Simulation summary

Calculations on the band of the O-H stretch of weakly hydrogen-bonded OH bonded to Si (the lower in wavenumber of 2 such; 2 modes per cell) at the reacting site before the step O-H* + SiPh(OMe)3 → O-SiPh(OMe)2* + MeOH on α-cristobalite SiO2(101) surface with 4.9 single silanol groups per nm² (1.6 nm² cell) with GGA-PBEsol yield a mean length of the bonds involved in the stretch of 0.985 Å.